crystal, case, functional, result
"acetone adsorbed on Mo(110), with half a layer of O in threefold hollows (2×1)", "coverage 0.89 per nm², intact", vdW-DF2, closest bonding distance of adsorbate O to surface Mo 2.27 Å
CO2 adsorbed on Mo/Si-terminated tetragonal MoSi2(110), -, rev-vdW-DF2, "shortest interfacial O–Mo bond, adsorbate O to surface Mo 2.24 Å; shortest interfacial C–Si bond, adsorbate C to surface Si 1.88 Å; shortest interfacial C–Mo bond, adsorbate C to surface Mo 2.35 Å; shortest interfacial O–Si bond, adsorbate O to surface Si 1.78 Å; longest O-C bond length in the adsorbate 1.46 Å"